Simulation summary

| formula | space group | functional | elastic stiffness C11 [GPa] | elastic stiffness C12 [GPa] | elastic stiffness C13 [GPa] | elastic stiffness C33 [GPa] | elastic stiffness C44 [GPa] | elastic stiffness C66 [GPa] |
|---|---|---|---|---|---|---|---|---|
| La3Pd12Al | P4/mmm | DFT (r2SCAN) | 176 | 95.7 | 107 | 177 | 50.9 | 45.4 |